Q: What does r²SCAN on r²SCAN+rVV10 geometries give for a Hf atom (bonded to 4 Cl, and to 2 O of the surface) of intact adsorbed HfCl4 on SiO2(101) (α-cristobalite, single SiOH: 4.9 nm⁻²) (0.61 nm⁻² coverage)?
A: The ground-state QTAIM charge of Hf is 2.43 e, the q_Bader(Hf) with the core hole (hole charge included) is 2.45 e and the increase in the adsorbate's Bader electron population with the core hole (an overestimate of the charge transfer) is 0.17.

Q: What does r²SCAN on r²SCAN+rVV10 geometries give for a Hf atom (in Cl3Hf; bonded to 3 Cl, and to 2 O of the surface) of the adsorbed product of the step O-H* + HfCl4 → O-HfCl3* + HCl on amorphous InGaZnO4 with 6.9 OH per nm² (coverage 0.86 per nm²) (remark: one small patch, and a learned potential made the glass; the surface is metastable, as it has a lower form; the product may have lower forms)?
A: The ground-state QTAIM charge of Hf is 2.45 e, the q_Bader(Hf) with the core hole (hole charge included) is 2.51 e and the increase in the adsorbate's Bader electron population with the core hole (an overestimate of the charge transfer) is 0.41.

Q: What does r²SCAN on r²SCAN+rVV10 geometries give for a Hf atom (bonded to 4 Cl, and to P of the surface) of intact adsorbed HfCl4 on bare InP(110) (coverage 0.68 per nm²)?
A: The ground-state QTAIM charge of Hf is 2.25 e.

Task: estimate the r²SCAN on r²SCAN+rVV10 geometries result for a surface Hf atom (bonded to 5 O and F; 3.2 Å below the surface's top heavy atom; one of 2 alike) of HfO2 (amorphous, 6.7 surface F per nm²) (remark: one small patch, and a learned potential made the glass; the surface is metastable, as it has a lower form).
Answer: ground-state QTAIM charge of Hf 2.65 e, q_Bader(Hf) with the core hole (hole charge included) 2.80 e and peak-to-peak variation of the initial-state hafnium 4f7/2 shift among like atoms 0.06 eV

Task: estimate the DFT-r2SCAN result for the O vacancy neighboring the H interstitial in monoclinic hafnium zirconate (space group Pc) (polar orthorhombic, layer-by-layer Hf/Zr ordering on (001), defect charge -3, O site (nearest neighbors: 2 Zr at 2.04–2.16 Å, 1 Hf at 2.13 Å)).
Answer: Hf Bader charge (one atom, 3.1 Å from the defect center) 2.63 e, average net Bader charge of 2 oxygen atoms at a distance of 3.4 Å from the defect centre -1.35 e, Zr Bader charge (one atom, 3.6 Å from the defect center) 2.63 e, Hf Bader charge (one atom, 3.7 Å from the defect center) 2.39 e, O Bader charge (one atom, 3.7 Å from the defect center) -1.34 e and O Bader charge (one atom, 4.1 Å from the defect center) -1.30 e

Q: What does r²SCAN on r²SCAN+rVV10 geometries give for a Hf atom (bonded to 3 N and 5 C, and to 2 O of the surface) of intact adsorbed HfCp(NMe2)3 on p(2×1)-O/Mo(110) (0.5 ML, threefold hollow) (0.89 nm⁻² coverage) (remark: at best metastable, as a reacted form is lower)?
A: The ground-state QTAIM charge of Hf is 2.38 e, the q_Bader(Hf) with the core hole (hole charge included) is 2.29 e and the increase in the adsorbate's Bader electron population with the core hole (an overestimate of the charge transfer) is 0.70.

Q: What does DFT-r2SCAN give for substitutional Hf on the W site at a stacking fault on the (110) plane in tetragonal tungsten silicide (space group I4/mmm) (fault vector 1/4[1-11])?
A: The Bader charge of Hf at the site nearest the fault plane is 1.21 e, the nearest-neighbor distance of Hf on the site nearest the fault plane is 2.606 Å, the Bader charge of Hf far from the fault is 1.18 e, the d_NN(Hf) far from the fault is 2.613 Å and the V_rel (far from the fault) is 6.4 Å³.

Task: estimate the DFT-r2SCAN result for a Hf atom (bonded to 6 O at 2.01 to 2.44 Å and 1 N at 2.33 Å; 2.5 Å into the amorphous HfO2 from the electrode's outer plane) in a stack of a-HfO2/a-SiO2 between TiN(001) electrodes with 1.7 extra O atoms per nm² (remark: one small model of the interface).
Answer: ground-state QTAIM charge of Hf 2.69 e and electron accumulation on the atom upon its core ionization, counted over bands within approx. 1 eV of the Fermi level 0.46

Task: estimate the DFT-r2SCAN result for a Hf atom (bonded to 7 O at 2.05 to 2.28 Å; 5.4 Å into the orthorhombic Hf0.5Zr0.5O2 from the electrode's outer plane that the polarization points away from) in a stack of orthorhombic Hf0.5Zr0.5O2 between TiN(111) electrodes with 5.6 more O per nm² (remark: one small model of the interface; the oxide has a head-to-head domain wall).
Answer: ground-state QTAIM charge of Hf 2.73 e

Task: estimate the r²SCAN on r²SCAN+rVV10 geometries result for a Hf atom (in Cl3Hf; bonded to 3 Cl, and to Si of the surface) of the adsorbed product of the step Si-H* + HfCl4 → Si-HfCl3* + HCl on H–Si(111) (one Si–H bond per top-layer atom) (0.87 nm⁻² coverage) (remark: the product may have lower forms).
Answer: ground-state QTAIM charge of Hf 2.10 e

Task: estimate the DFT-r2SCAN result for Hf on Ru's site at the coherent twin boundary on (10-12) in Ru (space group P63/mmc).
Answer: Bader charge of Hf at the tighter fault-plane site 1.53 e, Hf nearest-neighbour distance at the tighter fault-plane site 2.587 Å, Bader charge of Hf far from the fault 1.61 e, d_NN(Hf) far from the fault 2.702 Å and V_rel (far from the fault) 6.1 Å³

Q: What does r²SCAN+rVV10 give for single Hf atom on freestanding 1T-SnS2 monolayer with one S vacancy in the top S layer (adsorption site on approach from below)?
A: The Bader partial charge of hafnium is 1.86 e, the m_Hirshfeld(Hf) is 0.00 μ_B, the M_tot is 0 μ_B, the minimum Hf–S separation is 2.37 Å and the minimum Hf–Sn separation is 2.81 Å.

Q: What does r²SCAN on r²SCAN+rVV10 geometries give for a Hf atom (in C6H18HfN3; bonded to 3 N, and to 2 O of the surface) of the adsorbed product of the step O-H* + Hf(NMe2)4 → O-Hf(NMe2)3* + HNMe2 on AlN(10-10) fully covered with Al-OH and N-H groups (one OH per top Al, one H per top N) (1.08 nm⁻² coverage) (remark: the surface is metastable, as it has a lower form; the product may have lower forms)?
A: The ground-state QTAIM charge of Hf is 2.44 e, the q_Bader(Hf) with the core hole (hole charge included) is 2.48 e and the increase in the adsorbate's Bader electron population with the core hole (an overestimate of the charge transfer) is 0.24.

Q: What does r²SCAN+rVV10 give for a lone hafnium (Hf) atom on free-standing monolayer hexagonal BN with a single B vacancy whose 3 surrounding atoms are O-substituted (as adsorbed)?
A: The Bader partial charge of hafnium is 1.38 e, the m_Hirshfeld(Hf) is 1.28 μ_B, the M_tot is 2 μ_B, the minimum Hf–O separation is 1.91 Å and the minimum Hf–B separation is 2.27 Å.

Q: What does DFT-r2SCAN give for Al incorporated on the Si sublattice in tetragonal hafnium(IV) silicate (space group I41/amd) (charge -1, atom: Hf with 8 O at 2.13 to 2.29 Å, 3.0 Å from the defect)?
A: The Hf Bader charge q (ground state) is 2.73 e and the Δq_Bader(Hf) relative to the pristine bulk is -0.01 e.

Q: What does r²SCAN on r²SCAN+rVV10 geometries give for a Hf atom (in Cl3Hf; bonded to 3 Cl, and to 3 Rh of the surface) of the adsorbed product of the step HfCl4 → HfCl3* + Cl* on pristine Rh(111) (1.01 nm⁻² coverage) (remark: the product may have lower forms)?
A: The ground-state QTAIM charge of Hf is 2.05 e, the q_Bader(Hf) with the core hole (hole charge included) is 1.81 e and the increase in the adsorbate's Bader electron population with the core hole (an overestimate of the charge transfer) is 1.07.